Calculated properties

Mg2Ru5Sn3 in P63/mmc by r2SCAN meta-GGA -> density 9.26 g/cm³, energy above competing phases 126 meV/atom, cohesive energy 4.50 eV/atom, states at Fermi level 0.75 per eV per atom
MgHfIrIn in F-43m by optB86b-vdW -> volume 17.6 Å³/atom
ScPdSn in P-62m by r2SCAN meta-GGA -> net moment 0.00 μB/atom
TaCoB2 in Pnma by DFT (PBE) -> volume 9.6 Å³/atom
FeCl2 in P42/nmc by r2SCAN+U+rVV10 -> density 2.88 g/cm³, energy above competing phases 92 meV/atom; vs measured: FeCl2 (CdCl2 type, R-3m): density = 3.16 g/cm³ (artificial material)
SrMg2P2 in P-3m1 by DFT (PBE) -> energy of formation -0.99 eV/atom
BaMnRuSb2 in P4/nmm by r2SCAN meta-GGA -> largest atomic moment 4.15 μB, magnetisation 0.00 T, size of the spin polarisation at Fermi level 0.0 %, lead of parallel spins over the best other order -260 meV per magnetic atom
Ti2VMnOs4 in P4/mmm by r2SCAN meta-GGA -> largest atomic moment 3.49 μB, magnetisation 0.40 T, size of the spin polarisation at Fermi level 60 %, lead of parallel spins over the best other order 19 meV per magnetic atom
K2BaW2O8 in R-3m by HSE06 hybrid DFT -> calculated least direct gap 6.46 eV
SrCo2H6 in Pmma by r2SCAN meta-GGA -> net moment 0.00 μB/atom
KNb2O4 in Pmm2 by r2SCAN meta-GGA -> largest atomic moment 0.10 μB, magnetisation 0.03 T, size of the spin polarisation at Fermi level 35 %, lead of parallel spins over the best other order 10 meV per magnetic atom
FeCo4NiPt2 in P4/mmm by r2SCAN meta-GGA -> calculated band gap 0.00 eV